Calculated properties

Formula	Space group	experiment	Method	Computed band gap [eV]
rhombohedral Cu₃AuGaAl₃O₈	R3̄m	-	DFT-HSE06	2.90
monoclinic Tl₂Mg₁₂Cd₄InAlSe₁₈	Pm	-	G0W0 with spin-orbit coupling	2.46
Y3AlO6	R-3	-	DFT-HSE06	6.37
tetragonal KSrHfTaN₄	P4/nmm	-	DFT-HSE06	1.73
triclinic Rb₃₁BaLaTi₇O₃₂	P1	-	r2SCANh	3.30
triclinic SbAs₇O₂₀	P1	-	DFT-HSE06	3.94
rhombohedral KIn₃Ga₂O₈	R3̄m	-	DFT-HSE06	3.14
rhombohedral MgZn₆O₇	R3	-	DFT-HSE06	2.74
hexagonal RhTi₃Te₅	P6₃mc	-	r2SCAN+rVV10	0.00
cubic Cu₄Si	P2₁3	-	DFT-HSE06	0.00
tetragonal K₂TaNbO₆	P4mm	KTa0.5Nb0.5O3 (alloy): band gap 3.6 eV	DFT-HSE06	3.24
orthorhombic aluminium telluride (Al₂Te₃)	Cmc2₁	Al2Te3 (phase not stated): band gap 2.5 eV	DD-r2SCANH with spin-orbit coupling	2.47
Sn3(SO4)2(SeO4)4	P-1	-	r2SCAN+rVV10	3.06
trigonal Ge₄Te₃Se₄	P3̄	-	DFT-HSE06	0.67
rhombohedral Rb₂Ba₅F₁₂	R3̄m	-	DFT-HSE06	7.24
triclinic Zn₉In(CN₂)₁₀	P1	-	DFT-HSE06	3.06